crystal; space group; method; energy of mixing from ReGaSi and MnGaSi in the P4/nmm structure [meV/atom]
MnReGa2Si2; Imma; HISS; 4.104